Computed values

| Formula | System | Theory | Remark | Result |
|---|---|---|---|---|
| hydroxyl-terminated wurtzite ZnO(0001) with bridging OH at a surface density of 5.6 nm⁻² | Br atom (in Br3Sn; bonded to Sn) of the adsorbed product of the step O-H* + SnBr4 → O-SnBr3* + HBr, coverage 0.92 per nm² | r2SCAN ΔSCF on r2SCAN+rVV10 geometries | not checked against measurements; the slab has an unscreened polarization field; the product may have lower forms; less sure, as electrons probably drifted into a level that the hole pulls down | Br 3d5/2 binding energy shift relative to Br bonded to Sn in gas-phase SnBr4 -3.51 eV; screening contribution to the Br 3d5/2 binding energy shift with respect to Br bound to Sn in gaseous SnBr4 -1.20 eV |
| bare In0.5Ga0.5As(110) | Br atom (bonded to In of the surface) of reacted HBr (split into Br (on In) and H (on As)), coverage 0.69 per nm² | HSE06 ΔSCF on r2SCAN+rVV10 geometries | not checked against measurements; the alloy is an ordered stand-in; other products may be lower | Br 3d5/2 binding energy shift relative to Br bonded to H in gas-phase HBr -4.53 eV |
| amorphous Ta2O5 with a surface OH density of 4.7 nm⁻² | Br atom (bonded to Ta of the surface; accepting an H bond from O) of reacted HBr (split into Br (on Ta) and H (on O)), coverage 0.79 per nm² | HSE06 ΔSCF on r2SCAN+rVV10 geometries | not checked against measurements; one small patch, and a learned potential made the glass; the surface is metastable, as it has a lower form; other products may be lower | Br 3d5/2 binding energy shift relative to Br bonded to H in gas-phase HBr -4.18 eV |